Computed values

r²SCAN+rVV10 run on (101) face of α-cristobalite (SiO₂) bearing 4.9 single silanol groups per square nanometer, reaction aniline → NHPh* + H* (by N-H scission, opening one of the surface's Si-O bonds), lateral cell area: 1.63 nm² finished: product-state length of the newly formed H–O bond = 0.99 Å, product-state length of the newly formed N–Si bond = 1.73 Å
r²SCAN+rVV10 run on amorphous Ta₂O₅ film surface with an areal OH density of 4.7/nm², reaction C5H13O2Si* + H2O → C5H14O3Si + H* at a full inhibitor layer of trimethoxy(propyl)silane (bound by Si(nPr)(OMe)3 + H* → SiC5H13O2* + CH4O; 1.6 per nm²), lateral cell area: 1.27 nm² (remark: one patch of a glass that a learned potential made; other bonds change too; the slab has a lower form) finished: length of the new H-O bond in the product (shorter of two) = 0.96 Å, length of the new H-O bond in the product (longer of two) = 0.96 Å
r²SCAN+rVV10 run on amorphous HfO₂ film surface with an areal OH density of 6.7/nm², reaction HCOOH → O2CH* + H* (by O-H scission), lateral cell area: 1.19 nm² (remark: one patch of a glass that a learned potential made; other bonds change too) finished: product-state length of the newly formed H–O bond = 0.98 Å, product-state length of the newly formed O–Hf bond = 2.28 Å
r²SCAN+rVV10 run on amorphous Al₂O₃ film surface with an areal OH density of 7.2/nm², reaction O-H* + butanal → O-(butanal·H)*, lateral cell area: 1.11 nm² (remark: includes a surface proton's move; one patch of a glass that a learned potential made; other bonds change too; the slab has a lower form) finished: product-state length of the newly formed H–O bond = 1.01 Å, product-state length of the newly formed C–O bond = 1.50 Å
r²SCAN+rVV10 run on model native oxide of Mo: a-MoO₃, 4.1 OH nm⁻², reaction Ru(EtCp)2 → C14H17Ru* + H* (by C-H scission; Ru(EtCp)2 = bis(ethylcyclopentadienyl)ruthenium), lateral cell area: 1.46 nm² (remark: one patch of a glass that a learned potential made) finished: product-state length of the newly formed H–O bond = 1.00 Å, product-state length of the newly formed C–O bond = 1.34 Å
r²SCAN+rVV10 run on O-terminated TiN(111) with 1 ML O on the sites of the next N layer and H on 1/3 of the O atoms, reaction O-H* + MoOF4 → O-MoF4(OH)*, lateral cell area: 0.93 nm² finished: product-state length of the newly formed H–O bond = 1.01 Å, product-state length of the newly formed Mo–O bond = 2.27 Å